Simulation summary

At the r²SCAN on HSE06 geometries level, Al on Ge's site next to N on Ge's site in diamond-cubic Ge (Fd-3m) (at the measured lattice, charge -1, spin 1/2, about Cs symmetry, nucleus: Ge with 4 Ge at 2.45 Å, 4.05 Å from the atom with the most spin, mean of 2 alike) (remark: this charge is never the stable one) shows a N↑ − N↓ in the atom's Voronoi cell of 0.035 electrons. According to DFT (r2SCAN), interstitial Pt in 3C-SiC (F-43m) (charge +2) has a nearest-neighbor Pt–C distance of 1.86 Å, a spring constant for stretching between platinum and the closest carbon atom of 26.3 eV/Å², a Pt–C distance (2nd to 3rd nearest C atoms) of 2.18 Å, a k_stretch(Pt–C) for the 2nd–3rd closest C atoms to Pt of 9.1 eV/Å², a Pt–Si distance to the 2 nearest Si neighbors of 2.20 Å and a spring constant along the Pt–Si axis for each of the 2 nearest Si atoms of 16.5 eV/Å². According to r²SCAN molecular dynamics, one impact of a neutral 35 eV Ar atom on Cl-terminated Si0.5Ge0.5(100)-(2×1) (one Cl per dimer atom) (normal incidence (polar angle 0°), impact parameter 0.1 Å to the highest atom (Cl), 0.10 Å to Cl 2.0 Å above the top and 0.75 Å to Ge at the top, slab temperature 0 K, depths below the host's topmost atom, negative above) (remark: one trajectory, not a mean) has a projectile depth d(t = 53.5 fs) of -3.48 Å, a projectile depth d(t = 75.4 fs) of -3.98 Å, a projectile depth d(t = 99.5 fs) of -4.53 Å and a projectile depth d(t = 123.8 fs) of -5.08 Å. According to rev-vdW-DF2, HfF4 adsorbed on Hf/N-terminated HfN(100) has a d_min(Hf–N), adsorbate Hf to surface N of 2.30 Å, a d_min(Hf_ads-Hf_surf) of 3.12 Å, a d_min(F–Hf), adsorbate F to surface Hf of 2.13 Å and a longest Hf-F bond length in the adsorbate of 2.16 Å. According to DFT (PBEsol), the band of the O-H stretch of weakly hydrogen-bonded OH bonded to Hf (one mode per cell) at the reacting site before the step O-Hf(C5H5)(OH)2* + H2O → O-Hf(OH)3* + CpH (earlier: HfCp(NMe2)3 binds at O-H and loses NMe2 as HNMe2, then H2O replaces the grafted group's NMe2 with OH, releasing HNMe2 (twice)) on low-cristobalite SiO2(101) (single-silanol coverage: 4.9 nm⁻²) (slab model with a cell area of 1.6 nm²) (remark: not checked against measurements) has an IR band intensity per simulation cell (electric field along the surface normal) of 65 km/mol. At the binary-encounter-Bethe (BEB) theory on G0W0 levels//ωB97X-D3(BJ) level, gaseous P(SiH3)3 (name: tris(silyl)phosphine) (remark: not checked against measurements) shows an E(σ_max) for electron-impact ionization of 58 eV. According to LAK ΔSCF on r²SCAN geometries, an O atom (neighbours Ga at 1.84 Å (which has 4 O), Ga at 1.96 Å (5 O), In at 2.11 Å (5 O)) in amorphous In-Ga-Zn oxide (In:Ga:Zn = 1:4:1) (defect-free, quenched sample 3) (remark: not checked against measurements; a learned potential made the glass) has an O 1s binding energy relative to the average for oxygen in the defect-free film of -0.36 eV. At the rev-vdW-DF2//r²SCAN+rVV10 level, the reaction Mn* + 2 Cl* + H2(g) → Mn vacancy + MnHCl(g) + HCl(g) at a top Mn atom (originally bonded to 5 Cl) on MnCl2(10-14) surface (in-plane supercell area: 1.58 nm2) (remark: r2SCAN+rVV10 missed its lab check on which materials etch) shows an overall ΔE per removed atom of 4.03 eV. At the r²SCAN+rVV10 level, ZrN(100) slab, initially bare, with O surface coverage of 7.2 atoms per square nanometre (in-plane supercell area: 0.84 nm2) (remark: a rebuilt layer, which a real surface needn't reach; from a provisional projection; the slab may be too thin) shows an initial mean ICOHP of intact Zr–N backbonds, surface Zr later bonded to 1 added O of -3.68 eV and an avg. ICOHP (Zr–N back bonds, intact), after modification, surface Zr bound to 1 added O of -3.77 eV. According to DD-PBE0 on HSE06 geometries, Be_Ga-O_As in GaAs (charge -1, spin 1/2, about Cs symmetry, nucleus: Ga with 4 As at 2.45 to 2.46 Å, 4.05 Å from the atom with the most spin, mean of 2 alike) (remark: this charge is never the stable one; the isotropic part lacks core polarization) has an isotropic hf interaction constant a of ⁶⁹Ga of 138 MHz and a ⁶⁹Ga anisotropic hyperfine parameter b (A∥ = a + 2b) of 5.13 MHz. At the PBEsol ΔSCF on r²SCAN geometries level, Ir_i in GaN (charge +3, atom: Ga with 4 N at 1.81 to 2.10 Å and 1 Ir at 2.33 Å, 2.3 Å from the defect) (remark: such values missed their lab check, which had only other elements) shows a ΔBE(Ga 2p) vs. defect-free bulk of 1.90 eV. At the r²SCAN+rVV10 level, the etch step (*N)(*O)2Si(NH2) + HF(g) + NH3(g) → (*N)(*O)2SiF + NH3(g) + NH3(g) (HF replacing NH2, with NH3 as the proton's relay) on a-Si2N2O with coverages of 1.7 nm⁻² for NH2, 3.4 nm⁻² for OH and 3.4 nm⁻² for NH (1.18 nm² slab cell, reaction at the Si with starting bonds of 1.63 and 1.64 Å to O and 1.71 and 1.72 Å to N, of which the 1.71 Å one is cleaved) (remark: its edge-sharing tetrahedra may be unusually reactive; one patch of a glass that a learned potential made; one site of one small amorphous model; the surface is metastable, as it has a lower form) shows a top of the slab's occupied states relative to vacuum at the end of the step, with any evolved gas removed of -6.01 eV, a vacuum-referenced energy of the slab's lowest unoccupied state after reaction and desorption of any volatile product of -1.53 eV and a post-reaction outward dipole of the simulation cell minus that of the pre-reaction surface (any gas-phase product excluded) of -0.28 e Å. At the r²SCAN ΔSCF on r²SCAN+rVV10 geometries level, a C atom (in C2H5Zn; bonded to 3 H and C) of the adsorbed product of the step ZnEt2 → ZnEt* + Et* on clean TiN(100) slab (adsorption density 0.86 nm⁻²) (remark: not checked against measurements; the product may have lower forms) shows a ΔBE (C 1s, adsorbate-free surface WF added) vs. C bonded to 3 H and C in DEZn gas of -2.22 eV, an initial-state part of the C 1s shift (relative to C bonded to 3 H and C in gaseous ZnEt2, after adding the adsorbate-free surface's work function) of -0.11 eV and a final-state (screening) part of the C 1s shift (relative to C bonded to 3 H and C in gaseous ZnEt2, after adding the adsorbate-free surface's work function) of -2.11 eV. According to r²SCAN-D4/SMD//B3LYP-D4, Ge-O bond breaking by H3PO4(aq) in GeO2 modeled as a Ge(OGeH3)2(OH)-OGeH3 cluster (associative pathway, 3 additional explicit waters, etchant concentration 1 mol/L) (remark: this method missed its lab check) has a free energy of activation ΔG_act (25 °C, max. rise from reactants or any prior minimum) of 32.8 kJ/mol and a log10 of the Eyring rate constant per bond (s⁻¹) at 25 °C and 1 M etchant of 7.1. According to r²SCAN+rVV10, the nonpolar orthorhombic Pbcn polymorph of Hf0.75Zr0.25O2 at an Si cation fraction of 3.12% (σ = 0, single SQS configuration, Hf23Zr8SiO64) has a volume per cation of 35.96 Å^3. According to HSE06 ΔSCF on r²SCAN+rVV10 geometries, a B atom (in BCl2; bonded to 2 Cl, and to F of the surface) of reacted BCl3 (split into BCl2F (with F from the slab, with no bond to the surface) and Cl (on Si)) on Si(111), with one F on each top Si atom (coverage 0.87 per nm²) (remark: not checked against measurements; an idealized termination; other products may be lower) has a B 1s core-level shift with respect to B bound to 3 Cl atoms in gaseous BCl3 of -0.09 eV. According to DFT (r2SCAN), NiAl (Pm-3m, cubic) (pure shear stress on the (110) plane in the [1-10] direction) has a separation of the neighboring nickel atoms pulled apart most when sheared to 38.5% strain of 3.618 Å, a separation of the neighboring nickel atoms pulled apart most when sheared to 42% strain of 3.689 Å and a separation of the neighboring nickel atoms pulled apart most when sheared to 45.5% strain of 3.758 Å. At the hybrid DFT (HSE06) level, Zr_Y-V_O in cubic Y2O3 (charge 0, spin 1/2, on the Y site with 6 O at a mean 2.28 Å, about C1 symmetry, nucleus: Y with 5 O at 2.26 to 2.32 Å, 3.75 Å from the atom with the most spin) (remark: the isotropic part lacks core polarization) shows a ⁸⁹Y principal hyperfine coupling constant (smallest in magnitude) of -58.8 MHz, an intermediate-magnitude principal value of the ⁸⁹Y hyperfine tensor of -59.3 MHz and a ⁸⁹Y hyperfine A-tensor eigenvalue of largest magnitude of -69.6 MHz. According to DFT (r2SCAN), an O atom (bonded to 2 In and 1 Ga; 3.73 Å from the defect) at interstitial H (charge +1; as a hydroxyl; nearest metals Zn at 2.3 Å, Ga at 2.5 Å, Ga at 2.6 Å, In at 2.6 Å and In at 2.9 Å) in amorphous mixed oxide of indium, gallium and zinc in the atomic proportions 2:1:3 (remark: such values missed their lab check; a learned potential made the glass) has an oxygen-17 quadrupolar coupling C_Q of 4.12 MHz and an asymmetry parameter η of the electric field gradient tensor of 0.66. At the PBEsol on r²SCAN geometries level, an extra Ag atom in hydrogenated amorphous silicon nitride (SiN:H) with 20% H (charge +1, mean over cells) (remark: not checked against measurements; the glass is a bond-switching model; the guest binds to a flaw of the glass in some cells) shows a ΔE‡ for 10 Å migration from the lowest-energy site of 1.09 eV. At the LC-ωPBE-D3(BJ)/SMD//B3LYP-D4 level, the aqueous cleavage of the In-O bond of InCl2(H2O)-OIn(OH)2(H2O) (a cluster model of In2O3) by HF (3 further explicit waters, etchant at 1 mol/L, a path on which the metal first binds the new group) (remark: this method missed its lab check; the metal has fewer neighbors than in many solids, so may react far more easily than its film; the metal may hold too few waters; ωB97M-V's barriers on metals are below measured ones; forms with a further bridge, which can be much lower, were left out) shows a free energy of activation ΔG_act (25 °C, max. rise from reactants or any prior minimum) of 33.2 kJ/mol and a log10 of the Eyring rate constant per bond (s⁻¹) at 25 °C and 1 M etchant of 7.0. According to DFT (r2SCAN), an O atom (bonded to 4 Zn; 3.15 Å from the defect) at interstitial H (charge +1; as a hydroxyl; nearest metals Ga at 2.4 Å, Zn at 2.5 Å, Ga at 2.7 Å, Zn at 2.8 Å and In at 2.9 Å) in amorphous mixed oxide of indium, gallium and zinc in the atomic proportions 1:1:2 (remark: not checked against measurements; a learned potential made the glass; without the cell's charged background, about 0.2 eV higher per unit of positive charge; with the core hole its sign may differ) has an initial-state O 1s core-level binding energy shift relative to the O average in the defect-free film of -0.38 eV and an initial-state ΔBE(O 1s) vs. the same atom without the defect of 0.06 eV. According to DD-PBE0 on HSE06 geometries, Ni_Sn in rutile SnO2 (P4_2/mnm, tetragonal) (charge -1, spin 3/2, about D2h symmetry, nucleus: Ni with 6 O at 2.00 to 2.03 Å, part of the defect and with the most spin) (remark: transition-metal guests' couplings missed their lab check; the ground state is unsure; much of the isotropic part may be the PAW potential's error; the orbital term is left out, and may be large) has an isotropic component of the nickel-61 hyperfine tensor of 72.5 MHz. At the DFT (r2SCAN) level, a Zn atom (bonded to 4 O; 3.90 Å from the defect) at an O vacancy (charge 0; the missing O was bonded to 2 In and 2 Zn; nearest metals In at 1.9 Å, In at 1.9 Å, Zn at 2.2 Å, Zn at 2.3 Å and Ga at 3.4 Å) in a-InGaZnO4 obtained at a quenching rate of 3 K ps⁻¹ (remark: not checked against measurements; a learned potential made the glass; with the core hole its sign may differ) shows an initial-state Zn 1s core-level binding energy shift relative to the Zn average in the defect-free film of 0.03 eV and an initial-state ΔBE(Zn 1s) vs. the same atom without the defect of -0.23 eV.